Calculated properties

Compound; Space group; Theory; net magnetization [Bohr magnetons per atom]
Th2ZrNbSb2; Immm; r2SCAN meta-GGA; 0.00